Calculated properties

When LaTaO4 (Cmc21) is calculated with at 0 K, r2SCAN, the max. clamped EO coefficient rij is 14.49 pm/V, the clamped (n³r)_max is 149.2 pm/V and the maximum ratio of clamped n³r to the dielectric constant in the field direction is 3.60 pm/V. When SrAu₄Cd₂ (I4/mmm) is calculated with a learned potential, quasi-harmonic to first order, on a structure that the potential relaxed and DFT didn't, the αL (directional avg., 300 K, ML potential) is 18.2 ×10⁻⁶ K⁻¹, the average Grüneisen parameter at 300 K from a machine-learning potential is 2.59, the (∂P/∂T)_V at 300 K from a machine-learned interatomic potential is 5.18 MPa/K, the αa(300 K) from a machine-learned interatomic potential is 15.8 ×10⁻⁶ K⁻¹, the coefficient of thermal expansion in the b direction at 300 K calculated with a machine learning interatomic potential is 15.8 ×10⁻⁶ K⁻¹ and the thermal expansion coefficient along the c axis at 300 K from a machine-learned potential is 22.8 ×10⁻⁶ K⁻¹. When CsSnH₂F₃ (C2/m) is calculated with r2SCAN+rVV10, the computed band gap is 5.64 eV. We ran r2SCAN on CsGaO₂ (Cm) and found that its energy above the convex hull of competing phases is 21 meV per atom. We ran optB86b-vdW on WMoTe₄ (P-6m2) and found that its volumetric mass density is 8.62 g/cm^3 and its energy above the convex hull of competing phases is 13 meV per atom. We ran r2SCAN+rVV10 on MnSn₂F₆ (Fmm2) and found that its magnetization M is 0.00 Bohr magnetons per atom. When NaMnCrBr6 (P312) is calculated with r2SCAN+U+rVV10, the volumetric mass density is 4.38 g/cm^3 and the energy above the convex hull of competing phases is 107 meV per atom. We ran r2SCAN on CsSe (P6₃/m) and found that its energy width ΔE of the transparent range above the lowest plasmon resonance is 1.26 eV, its spectral width of the hyperbolic region is 1.31 eV, its C* is 9, its lightness L* is 36, its color coordinate a* is 0.00 and its CIELAB yellow-blue coordinate b* is -9. When NaTcSiO₆ (F-43m) is calculated with r2SCAN (remark: without LO-TO splitting), the maximum zone-center phonon frequency (no LO-TO splitting) is 978 cm-1. When ZnTlSb (P2₁/c) (temperature: 300) is calculated with Boltzmann equation in PET-MAD, on a structure that the potential relaxed and DFT didn't, the relative coherence contribution to the lattice thermal conductivity at 300 K (BTE, machine-learned potential) is 15 %, the Γ_4ph/Γ_total of heat-carrying modes (300 K, BTE, ML potential) is 14 % and the phonon mean free path at 50% cumulative lattice thermal conductivity at 300 K (BTE, machine-learning potential) is 31.2 nm. When Si₃O₄NF (Cm) is calculated with r2SCAN, the shear elastic modulus is 41 GPa and the Young modulus is 100 GPa. We ran r2SCAN on LiSbP2Se6 (R-3) and found that its volume is 26.3 Å3/atom. When Ba₂BiNbO₆ (R-3) is calculated with r2SCAN, the formation energy is -2.69 eV per atom. We ran r2SCAN on Sc₂Mg (P6/mmm) and found that its magnetization M is 0.00 Bohr magnetons per atom. When β-In₂Se₃ is calculated with HSE06, the computed direct band gap is 0.88 eV. Experimentally, it has a smallest direct gap of 1.16 eV (β, in the basal plane, 300 K, optical absorption). When Fe3GeTe2 (P63/mmc) is calculated with PBE, the formation energy is -0.12 eV per atom. We ran RPBE against the same mixture on TiNiB (Cmcm) (compare: mixture) and found that its energy above the competing-phase mixture (RPBE) is 60 meV per atom. We ran r2SCAN on CsNaV2O6 (C2/c) and found that its volume is 16.7 Å3/atom. When antifluorite Li2S (Fm-3m) is calculated with a calculation of masses (PBEsol's bands fitted to HSE06's, without spin-orbit coupling), the HSE06 Fermi surface complexity factor for electrons is 3.1, the electron density-of-states effective mass (HSE06) is 0.84 m_e, the me* (HSE06, lightest direction) is 0.39 m_e, the largest principal electron effective mass (HSE06) is 0.39 m_e, the minimum vertical separation between the two lowest conduction bands near the CBM (HSE06) is 3.00 eV and the assured Fermi surface complexity factor for electrons from HSE06 is 3.1. We ran r2SCAN+rVV10 on Pd₃Hg (I4/mmm) and found that its magnetization M is 0.00 Bohr magnetons per atom. We ran a learned potential, at 300 K with vibrations, on a structure that the potential relaxed and DFT didn't on Y2Pd2H (P4/mmm) and found that its V(300 K) from an ML potential including phonons is 17.54 Å3/atom. When Sr₂CaPbO₄ (Fmm2) is calculated with HSE06, the computed band gap is 3.34 eV. We ran r2SCAN on ScSeCl (P3m1) (temperature: 600, doping: 21) and found that its electron conductivity effective mass at n = 10²¹ cm⁻³ and 600 K is 1.60 m_e, its n-type Fermi surface complexity factor Nv*K* (10²¹ cm⁻³, 600 K) is 5.1, its doping-optimised n-type power factor along the most favourable axis at 600 K for a 10 fs scattering time is 104.3 μW/(cm K²), its inertial (conductivity) effective mass at 10²¹ holes/cm³ and 600 K is 2.16 m_e, its p-type Fermi surface complexity factor Nv*K* (10²¹ cm⁻³, 600 K) is 1.3 and its maximum p-type power factor along the best axis at 600 K (τ = 10 fs) is 31.3 μW/(cm K²). When RbScTe₂ (R-3m) is calculated with r2SCAN, the volumetric mass density is 4.67 g/cm^3, the energy above the convex hull of competing phases is -42 meV per atom and the cohesive energy of the solid is 3.80 eV per atom. We ran r2SCAN+rVV10 on 1:2 ordered perovskite Ba₃MgTa₂O₉ and found that its magnetization M is 0.00 Bohr magnetons per atom. When Al₂SeS₂ (Cc) is calculated with r2SCAN+rVV10, averaged at 300 K, the average effective mass of holes is 1.34 m_e. We ran r2SCAN on K₅Na₅Ga₂O₈ (Pmc2₁) and found that its volume is 15.5 Å3/atom. When FeSe (P4/nmm) is calculated with HSE06, the computed band gap is 1.65 eV. When sulvanite-type Cu₃TaS₄ is calculated with r2SCAN, the volumetric mass density is 5.01 g/cm^3, the energy above the convex hull of competing phases is -64 meV per atom and the cohesive energy of the solid is 4.65 eV per atom. We ran r2SCAN on Y2Sc3Pt2 (C2/c) and found that its Fermi speed is 1.68 10⁵ m/s. We ran r2SCAN on ZrNbGa₆ (P4/mmm) and found that its ρph(300 K) along the best-conducting direction (r2SCAN) is 15.37 micro-ohm cm, its ratio of the largest to the smallest principal resistivity calculated with r2SCAN is 1.3, its phonon contribution to the resistivity at 77 K (Ziman formula, r2SCAN meta-GGA) is 2.39 micro-ohm cm, its temperature coefficient of the phonon-limited resistivity at 300 K in r2SCAN is 0.367 % per K, its τ_Drude (300 K, r2SCAN) is 25.3 fs and its intraband plasma energy at the r2SCAN level is 3.41 eV. We ran r2SCAN on CaYTl2 (Fm-3m) and found that its formation energy is -0.48 eV per atom.